Calculated properties

Formula  Case  Functional  Remark  C_Q (e²qQ/h) of ¹⁷O [MHz]
amorphous InGaZnO4 of low density (5.53 g/cm³)  O atom (bonded to 3 In and 1 Zn; 3.03 Å from the defect) at interstitial H (charge +1; as a hydroxyl; nearest metals Zn at 2.4 Å, Zn at 2.5 Å, Zn at 2.7 Å, In at 3.1 Å and Ga at 3.4 Å)  LAK on r²SCAN geometries  such values missed their lab check; a learned potential made the glass; includes a lasting rearrangement of the glass; the sign means little, as η is near 1  2.07